Simulation summary

RaPbTeO6 (space group P312) by r2SCAN meta-GGA -> volume 17 A^3/atom
rhombohedral Ni3C, +1% [11-20] uniaxial strain by PBEsol+DMFT -> highest long-lived on-site d-electron moment in the paramagnetic (PM) phase 0.064 μB, largest instantaneous d-electron local moment 1.051 μB, QP mass enhancement 1.354
IrIn (space group Pm-3m) by r²SCAN+SOC -> volume 17 A^3/atom
Ca2CdNSb (space group P4/mmm) by HSE12 -> lowest Γ-point phonon frequency excluding acoustic modes (imaginary reported as negative) 35.27 1/cm
Lu3 Ni2 Rh1 (space group P4/mmm) by DFT (PBEsol) -> volume 18 A^3/atom
Mo2 S1 Se7 Sn2 (space group P3m1) by rVV10 (remark: without LO-TO splitting) -> ω_max(Γ) 353 1/cm
Li2Na2ZrS3Se (space group P1) by DFT (PBEsol) (remark: doubtful: it relaxed to a cell whose proportions differ from the given one's by over 8%) -> hole eff. mass (directional harmonic avg.) 2.003 m0, VRH shear modulus G 7.01 GPa, modulus of elasticity (Hill average) 17.35 GPa, ν_H 0.238, longitudinal acoustic velocity (polycrystalline average) 2.932 km s⁻¹
Ac2 Mg1 O4 (space group I4/mmm) by N12 -> CBM effective mass 0.50 m0
Ca1 O6 Sc2 Ti1 (space group R-3) by DFT (PBEsol) -> elastic modulus C33 137.6 GPa, elastic modulus C44 39.69 GPa, ν_H 0.258, longitudinal acoustic velocity (polycrystalline average) 7.547 km s⁻¹, transverse elastic wave velocity in the polycrystal 4.312 km s⁻¹, Debye temperature from elastic wave velocities 606.7 K
Ag1 Pt3 Ru2 (space group P4/mmm) by r2SCAN meta-GGA -> ρ 16.55 g/cm3, average distance from each atom to its closest neighbor 2.696 Å, lattice constant a 2.734 Å, unit-cell edge length c 12.02 Å, avg. NN distance at the Pt site (12 neighbors) 2.768 Å
Hg3Te2Cl2 (space group I213) by vdW-DF-cx -> formation energy -0.6 eV/atom
C1 N1 Nb1 Ti1 (space group P4/mmm) by r2SCAN meta-GGA -> volume 10 A^3/atom
Ga2 V1 Zn1 (space group P4/mmm) by MS2 -> electronic DOS in a window of about ±0.2 eV centered on the Fermi energy 0.411 states/eV per atom, mean Fermi velocity ⟨v_F⟩ 5.229 10⁵ m/s, spin polarization near the Fermi level 29.76 %, largest local spin magnetic moment μ_spin 1.002 μB
As4 Be1 Mg1 Si2 (space group I-42m) by BEEF-vdW -> bulk modulus B_0 66 GPa
Ge1 In2 O6 Zn1 (space group P-3m1) by MACE-MPA-0+D3(BJ) (machine-learned potential) -> volume 13 A^3/atom
Co2 Cu1 W1 (space group I4/mmm) by HSE06 hybrid DFT (remark: doubtful: a missing or small moment may come from starting with too little spin, or none; without LO-TO splitting) -> ω_max(Γ) 276 1/cm
C1 Ga1 Ta2 (space group R3m) by DFT (PBEsol) -> volume 14 A^3/atom
Pd2 Pt1 V1 (space group P4/mmm), -0.8% biaxial strain parallel to (100) by rSCAN -> electronic DOS in a window of about ±0.2 eV centered on the Fermi energy 0.888 states/eV per atom, mean Fermi velocity ⟨v_F⟩ 2.860 10⁵ m/s, spin polarization near the Fermi level 69.66 %, largest local spin magnetic moment μ_spin 1.645 μB
ZrNi6P4 (space group P-6m2) by r²SCAN-L -> electronic DOS in a window of about ±0.4 eV centered on the Fermi energy 0.595 states/eV per atom
Hf3ZrO8 (space group P2/m) by vdW-DF3-opt2 -> hole eff. mass (directional harmonic avg.) 1.960 m0
Mg1 O6 Sc2 Sn1 (space group R3), P = 12 GPa by HSE06+BSE -> refractive index at 589 nm including excitonic effects 2.091
BaAgGe (space group P-6m2) by DFT (PBEsol) -> theoretical bandgap 0.0 eV
Cd1 P1 Sb1 (space group I2_12_12_1) by DFT (PBEsol) -> lowest Γ-point phonon frequency excluding acoustic modes (imaginary reported as negative) 46.50 1/cm
Al2 As4 Ca3 (space group C2/c), -2.4% biaxial strain parallel to (010) by PET-MAD-S 1.6 (machine-learned potential) -> volume 23 A^3/atom